Task: estimate the LAK on r²SCAN geometries result for a Ga atom (bonded to 4 O; 3.32 Å from the defect) at interstitial H (charge +1; as a hydroxyl; nearest metals Ga at 2.3 Å, Ga at 2.3 Å, Ga at 2.5 Å, Ga at 3.3 Å and Ga at 3.3 Å) in amorphous gallium-zinc oxide (5:1 Ga:Zn) (remark: such values missed their lab check; a learned potential made the glass).
Answer: quadrupole interaction constant C_Q of the ⁷¹Ga nucleus 37.1 MHz

Task: estimate the HSE06 on r²SCAN geometries result for a Ga atom (bonded to 5 O; 3.87 Å from the defect) at interstitial H (charge -1; as a hydroxyl; nearest metals Ga at 2.6 Å, Ga at 2.6 Å, Ga at 2.7 Å, Ga at 2.8 Å and Ga at 3.0 Å) in amorphous indium-gallium oxide (1:5 In:Ga) (remark: such values missed their lab check; a learned potential made the glass; metals trap two of the electrons, and in HSE06 such forms are almost never as stable as charge +1; includes a lasting rearrangement of the glass).
Answer: quadrupole interaction constant C_Q of the ⁷¹Ga nucleus 29.2 MHz